First-principles data

Crystal  System  Method  Remark  Result
isolated slab with 6 metal-atom layers built from bulk P21/c Hf₀.₅Zr₀.₅O₂ in the (100) orientation  Hf and Zr in alternate planes, with 3 H2O taken up on each face per 27 Å² cell  r2SCAN+rVV10  not checked against measurements  vertical distance from cation layer 1 to cation layer 2, counted from the surface and averaged over the upper and lower faces 2.248 Å; vertical distance from cation layer 2 to cation layer 3, counted from the surface and averaged over the upper and lower faces 2.789 Å; vertical distance from cation layer 3 to cation layer 4, counted from the surface and averaged over the upper and lower faces 2.251 Å
a free-standing (101) film of 8 cation layers cut from polar orthorhombic (Pca21) ZrO2  polar axis c, with 1 HCl taken up on each face per 37 Å² cell, faces named by its polarization as cut  r2SCAN+rVV10  not checked against measurements; the film left that phase as it relaxed, and what it became depends on the search  separation of cation layers 1 and 2 (layer 1 at the face with positive polarization charge) 1.477 Å; separation of cation layers 2 and 3 (layer 1 at the face with positive polarization charge) 2.124 Å; separation of cation layers 3 and 4 (layer 1 at the face with positive polarization charge) 1.571 Å; separation of cation layers 4 and 5 (layer 1 at the face with positive polarization charge) 2.065 Å; separation of cation layers 5 and 6 (layer 1 at the face with positive polarization charge) 1.598 Å; separation of cation layers 6 and 7 (layer 1 at the face with positive polarization charge) 2.078 Å
a free-standing (111) film of 5 cation layers cut from polar orthorhombic (Pca21) HfO2  polar axis c, with 4 H2O taken up on each face per 45 Å² cell  r2SCAN+rVV10  not checked against measurements  separation of cation layers 1 and 2 (layer 1 at the face with positive polarization charge) 2.966 Å; separation of cation layers 2 and 3 (layer 1 at the face with positive polarization charge) 2.964 Å; separation of cation layers 3 and 4 (layer 1 at the face with positive polarization charge) 2.959 Å; separation of cation layers 4 and 5 (layer 1 at the face with positive polarization charge) 2.954 Å